Simulation summary

Within DFT-r2SCAN, K2MgB4N4H20 (I41/a) is found to have a shear modulus of 5.5 GPa, a Young's modulus of 14.7 GPa, a Poisson ratio of 0.33, a density of 1.21 g/cm³, a hydrostatic bulk modulus of 14.3 GPa and a universal anisotropy index of 1.4.

CsAsF6 (R-3) was studied in DFT-r2SCAN, where its shear modulus equals 6.4 GPa, its Young's modulus equals 16.9 GPa, its Poisson ratio equals 0.31, its density equals 3.94 g/cm³, its hydrostatic bulk modulus equals 15.2 GPa and its universal anisotropy index equals 3.8.

NbPtAu (Cmcm) was studied in DFT-r2SCAN, where its shear modulus equals 81.0 GPa, its Young's modulus equals 217 GPa, its Poisson ratio equals 0.34, its density equals 16.3 g/cm³, its hydrostatic bulk modulus equals 222 GPa and its universal anisotropy index equals 0.55.

LiNbO3-type ZnGeO3 was studied in DFT-r2SCAN, where its shear modulus equals 115 GPa, its Young's modulus equals 295 GPa, its Poisson ratio equals 0.28, its density equals 6.52 g/cm³, its hydrostatic bulk modulus equals 223 GPa and its universal anisotropy index equals 0.11.

Within r²SCAN+U, CaMn3Ga4O12 (Im-3) is found to have a shear modulus of 89.3 GPa, a Young's modulus of 234 GPa, a Poisson ratio of 0.31, a density of 5.62 g/cm³, a hydrostatic bulk modulus of 206 GPa and a universal anisotropy index of 0.03.

Hf2ZnIn (P4/mmm) was studied in DFT-r2SCAN, where its shear modulus equals 47.7 GPa, its Young's modulus equals 125 GPa, its Poisson ratio equals 0.31, its density equals 11.4 g/cm³, its hydrostatic bulk modulus equals 111 GPa and its universal anisotropy index equals 0.77.

DyPdAs (Pnma) was studied in DFT-r2SCAN, where its shear modulus equals 55.9 GPa, its Young's modulus equals 145 GPa, its Poisson ratio equals 0.29, its density equals 9.97 g/cm³, its hydrostatic bulk modulus equals 116 GPa and its universal anisotropy index equals 0.13.

Within DFT-r2SCAN, La4Mg (I4/m) is found to have a shear modulus of 15.5 GPa, a Young's modulus of 39.3 GPa, a Poisson ratio of 0.27, a density of 5.64 g/cm³, a hydrostatic bulk modulus of 28.5 GPa and a universal anisotropy index of 0.83.